Simulation summary

1. CsH2Na in R-3m: PET-OMat-S (machine-learned potential) elastic stiffness coefficient c11 16.43 GPa, elastic stiffness coefficient c12 14.77 GPa, elastic stiffness coefficient c13 5.69 GPa, elastic stiffness coefficient c33 32.48 GPa, elastic stiffness coefficient c44 9.31 GPa
2. tetragonal C2Sr: DFT-PBE elastic stiffness coefficient c11 83.11 GPa, elastic stiffness coefficient c12 27.49 GPa, elastic stiffness coefficient c13 16.29 GPa, elastic stiffness coefficient c33 177.1 GPa, elastic stiffness coefficient c44 -3.18 GPa
3. CoFe3NiPd in P4mm: PET-OMat-S (machine-learned potential) elastic stiffness coefficient c11 132.2 GPa, elastic stiffness coefficient c12 181.1 GPa, elastic stiffness coefficient c13 120.8 GPa, elastic stiffness coefficient c33 215.6 GPa, elastic stiffness coefficient c44 88.71 GPa
4. O2SnZn in P4mm: SevenNet-l3i5+D3(BJ) (machine-learned potential) elastic stiffness coefficient c11 98.25 GPa, elastic stiffness coefficient c12 75.38 GPa, elastic stiffness coefficient c13 7.90 GPa, elastic stiffness coefficient c33 15.98 GPa, elastic stiffness coefficient c44 -4.05 GPa
5. Ru2CoIrSi8 in R3m: SevenNet-l3i5 (machine-learned potential) elastic stiffness coefficient c11 152.3 GPa, elastic stiffness coefficient c12 132.8 GPa, elastic stiffness coefficient c13 158.6 GPa, elastic stiffness coefficient c33 295.8 GPa, elastic stiffness coefficient c44 56.70 GPa
6. IrNiRu2Si8 in R3m: SevenNet-l3i5 (machine-learned potential) elastic stiffness coefficient c11 165.0 GPa, elastic stiffness coefficient c12 143.2 GPa, elastic stiffness coefficient c13 163.1 GPa, elastic stiffness coefficient c33 256.8 GPa, elastic stiffness coefficient c44 37.35 GPa
7. CrCuKN2 in P-4m2: PET-OMat-S (machine-learned potential) elastic stiffness coefficient c11 124.6 GPa, elastic stiffness coefficient c12 47.63 GPa, elastic stiffness coefficient c13 24.53 GPa, elastic stiffness coefficient c33 112.7 GPa, elastic stiffness coefficient c44 -7.13 GPa
8. Ti in Im-3m: DFT-PBE (remark: doubtful: the cell is unstable against strain in DFT) elastic stiffness coefficient c11 93.78 GPa, elastic stiffness coefficient c12 115.3 GPa, elastic stiffness coefficient c44 41.19 GPa
9. AgAlSnZn5 in R3m: PET-OMat-S (machine-learned potential) elastic stiffness coefficient c11 75.39 GPa, elastic stiffness coefficient c12 63.29 GPa, elastic stiffness coefficient c13 41.71 GPa, elastic stiffness coefficient c33 80.19 GPa, elastic stiffness coefficient c44 0.85 GPa
10. HfO6Pb2Ti in P4mm: MACE-MPA-0 (machine-learned potential) elastic stiffness coefficient c11 240.1 GPa, elastic stiffness coefficient c12 75.10 GPa, elastic stiffness coefficient c13 80.38 GPa, elastic stiffness coefficient c33 104.3 GPa, elastic stiffness coefficient c44 -126.4 GPa
11. Ca2FeNbO6 in P4/mmm: MACE-MPA-0 (machine-learned potential) elastic stiffness coefficient c11 319.6 GPa, elastic stiffness coefficient c12 91.24 GPa, elastic stiffness coefficient c13 89.12 GPa, elastic stiffness coefficient c33 262.1 GPa, elastic stiffness coefficient c44 -555.8 GPa
12. Ag3GaPd3Sb in R3m: PET-OMat-S (machine-learned potential) elastic stiffness coefficient c11 138.9 GPa, elastic stiffness coefficient c12 109.7 GPa, elastic stiffness coefficient c13 73.66 GPa, elastic stiffness coefficient c33 163.2 GPa, elastic stiffness coefficient c44 8.53 GPa
13. K6AuCuO2 in P-6m2: MACE-MPA-0 (machine-learned potential) elastic stiffness coefficient c11 17.33 GPa, elastic stiffness coefficient c12 6.77 GPa, elastic stiffness coefficient c13 1.68 GPa, elastic stiffness coefficient c33 26.03 GPa, elastic stiffness coefficient c44 -1.58 GPa
14. BInN2 in P-6m2: rev-vdW-DF2 (remark: doubtful: the cell is unstable against strain in DFT) elastic stiffness coefficient c11 -229600 GPa, elastic stiffness coefficient c12 230100 GPa, elastic stiffness coefficient c13 62.04 GPa, elastic stiffness coefficient c33 32.20 GPa, elastic stiffness coefficient c44 35.52 GPa
15. PbRu2NbO6 in P4/mmm: MACE-MPA-0 (machine-learned potential) elastic stiffness coefficient c11 319.4 GPa, elastic stiffness coefficient c12 101.8 GPa, elastic stiffness coefficient c13 155.4 GPa, elastic stiffness coefficient c33 300.9 GPa, elastic stiffness coefficient c44 -3.62 GPa
16. MgO4W in I41/amd: MACE-MPA-0 (machine-learned potential) elastic stiffness coefficient c11 53.86 GPa, elastic stiffness coefficient c12 207.4 GPa, elastic stiffness coefficient c13 70.13 GPa, elastic stiffness coefficient c33 95.82 GPa, elastic stiffness coefficient c44 -35.34 GPa
17. rocksalt MgTe: PBE+D3 elastic stiffness coefficient c11 105.4 GPa
18. N2SnSr in P4/nmm, lattice fixed to that of SrTiN2: DFT-PBE elastic stiffness coefficient c11 143.3 GPa, elastic stiffness coefficient c12 262.4 GPa, elastic stiffness coefficient c13 105.9 GPa, elastic stiffness coefficient c33 292.3 GPa, elastic stiffness coefficient c44 54.96 GPa
19. Pb2CrMoO8 in I-4m2: MACE-MPA-0 (machine-learned potential) elastic stiffness coefficient c11 83.18 GPa, elastic stiffness coefficient c12 27.47 GPa, elastic stiffness coefficient c13 43.55 GPa, elastic stiffness coefficient c33 137.6 GPa, elastic stiffness coefficient c44 -64.09 GPa
20. CNa4S2Zn2 in P4/mmm: DFT-PBE (remark: doubtful: the cell is unstable against strain in DFT) elastic stiffness coefficient c11 42.23 GPa, elastic stiffness coefficient c12 53.63 GPa, elastic stiffness coefficient c13 11.82 GPa, elastic stiffness coefficient c33 58.98 GPa, elastic stiffness coefficient c44 11.32 GPa
21. ZrSiO4 in F-43m, on the lattice of GeSiO4: DFT (LDA) elastic stiffness coefficient c11 208.2 GPa, elastic stiffness coefficient c12 263.1 GPa, elastic stiffness coefficient c44 -94.40 GPa
22. CdGePbSe4 in I-4: PET-MAD-S 1.6 (machine-learned potential) elastic stiffness coefficient c11 35.99 GPa, elastic stiffness coefficient c12 16.10 GPa, elastic stiffness coefficient c13 13.85 GPa, elastic stiffness coefficient c33 17.05 GPa, elastic stiffness coefficient c44 4.29 GPa
23. H2Hf in Fm-3m, lattice fixed to that of TiH2: PET-OMat-S (machine-learned potential) elastic stiffness coefficient c11 216.6 GPa, elastic stiffness coefficient c12 310.3 GPa, elastic stiffness coefficient c44 -24.30 GPa
24. Mg2PbSi in P63/mmc: DFT-PBEsol (remark: doubtful: the cell is unstable against strain in DFT) elastic stiffness coefficient c11 22.61 GPa, elastic stiffness coefficient c12 92.11 GPa, elastic stiffness coefficient c13 27.44 GPa, elastic stiffness coefficient c33 43.94 GPa, elastic stiffness coefficient c44 -4.52 GPa
25. In2AuSb3 in P-3m1: SevenNet-l3i5 (machine-learned potential) elastic stiffness coefficient c11 38.75 GPa, elastic stiffness coefficient c12 38.92 GPa, elastic stiffness coefficient c13 32.33 GPa, elastic stiffness coefficient c33 45.04 GPa, elastic stiffness coefficient c44 4.26 GPa
26. AlCo2Ru in Fm-3m: MACE-MPA-0 (machine-learned potential) elastic stiffness coefficient c11 210.8 GPa, elastic stiffness coefficient c12 248.7 GPa, elastic stiffness coefficient c44 109.6 GPa
27. Ag2La2O10Si3 in I4/mmm: DFT-PBEsol (remark: doubtful: the cell is unstable against strain in DFT) elastic stiffness coefficient c11 314.6 GPa, elastic stiffness coefficient c12 159.8 GPa, elastic stiffness coefficient c13 114.5 GPa, elastic stiffness coefficient c33 215.7 GPa, elastic stiffness coefficient c44 -65.46 GPa
28. Al2CGeMg in P3m1: PET-OMat-S (machine-learned potential) elastic stiffness coefficient c11 109.2 GPa, elastic stiffness coefficient c12 88.85 GPa, elastic stiffness coefficient c13 55.13 GPa, elastic stiffness coefficient c33 109.2 GPa, elastic stiffness coefficient c44 41.76 GPa
29. AlN in Fm-3m: DFT-PBEsol (remark: doubtful) elastic stiffness coefficient c11 455.7 GPa
30. KRbCr2O3 in R-3m: CHGNet 0.3.0 (machine-learned potential) elastic stiffness coefficient c11 70.53 GPa, elastic stiffness coefficient c12 28.63 GPa, elastic stiffness coefficient c13 4.37 GPa, elastic stiffness coefficient c33 5.55 GPa, elastic stiffness coefficient c44 0.01 GPa
31. CoNi3W8 in Pm-3m: SevenNet-0 (machine-learned potential) elastic stiffness coefficient c11 233.8 GPa, elastic stiffness coefficient c12 205.8 GPa, elastic stiffness coefficient c44 -63.32 GPa
32. rhombohedral Hg: DFT-r2SCAN (remark: doubtful: the cell is unstable against strain in DFT) elastic stiffness coefficient c11 16.47 GPa, elastic stiffness coefficient c12 16.31 GPa, elastic stiffness coefficient c13 11.12 GPa, elastic stiffness coefficient c33 21.62 GPa, elastic stiffness coefficient c44 -5.18 GPa; vs experiment: C11 = 36 GPa (trigonal, single crystal, solid mercury), C12 = 28.9 GPa (rhombohedral, single crystal, 83 K), C13 = 30.3 GPa (rhombohedral, single crystal, 83 K), C33 = 50.5 GPa (rhombohedral, single crystal, 83 K, adiabatic), C44 = 12.9 GPa (trigonal, single crystal, solid mercury)